Formula; Space group; Case; measured; Method; Remark; Result
In3NAs2; P3m1, trigonal; +2% biaxial strain in the (10-10) plane, other dimensions held; -; r2SCAN meta-GGA; -; lowest ω_opt(Γ) (< 0 if imaginary) 40.44 1/cm
hcp barium; -; started as hcp; -; OFR2; -; "electronic DOS in a window of about ±0.2 eV centered on the Fermi energy 1.682 states/eV per atom; energy relative to bcc 24.63 meV/atom"
Mg2Si; Fm-3m; +2% uniaxial strain along [111]; unstrained Mg2Si (Fm-3m): smallest direct gap 2.17 eV; r2SCAN0; -; calculated lowest direct band-gap energy E_dir 3.292 eV
strontium peroxide; Cmcm, orthorhombic; -; -; r2SCAN meta-GGA; -; calculated VBM–CBM gap 3.00 eV
barium disilicide; P6/mmm, hexagonal; -2% biaxial strain in the (11-20) plane; -; r2SCAN meta-GGA; doubtful: the k-mesh, or the interpolation on it, may be too coarse; strain perpendicular to the (11-20) plane 2.151 %
Sc2ZrGa; Pmm2, orthorhombic; -; -; OFR2; -; enthalpy of formation -0.26 eV/atom
CdSn3O4; Amm2, orthorhombic; -1% biaxial strain in the (001) plane; -; rVV10; -; "electronic DOS in a window of about ±0.2 eV centered on the Fermi energy 0.049 states/eV per atom; strain energy per atom 1.463 meV/atom; average in-plane stress (tensile positive) -1.299 GPa"
SnSi2; I41/amd, tetragonal; +1.6% biaxial strain in the (110) plane; -; HSE06 hybrid DFT; -; calculated VBM–CBM gap 0.57 eV